Simulation summary

ordered Mg0.25Hg0.25Cd0.5Se (space group I-42m)
functional: r2SCAN+rVV10
B/G: 3.62
longitudinal elastic wave velocity (vl): 3.56 km/s
speed of sound (transverse waves): 1.60 km/s
average sound speed v_avg: 1.80 km/s
Debye temperature θD: 177 K
amorphous limit of the lattice thermal conductivity: 0.41 W/m·K

Ba3In2Ga3 (space group P63/mmc)
functional: r2SCAN
occupation n_5p per Ba atom: 5.9
band center ε_5p − EF of occupied Ba states: -14.44 eV
occupation n_5s per In atom: 1.3
band center ε_5s − EF of occupied In states: -5.26 eV
occupation n_5p per In atom: 2.6
band center ε_5p − EF of occupied In states: -2.17 eV